{"compound": "Al3La9N2", "space_group": "P-3m1", "method": "DFT (r2SCAN)", "remark": "metallic, and in good metals electrons carry most of the heat", "ratio of bulk to shear moduli (K/G)": 1.54, "longitudinal acoustic velocity [km/s]": 3.96, "shear sound velocity [km/s]": 2.34, "mean acoustic wave velocity [km/s]": 2.59, "Debye temp. [K]": 254, "κ_min [W/m-K]": 0.52}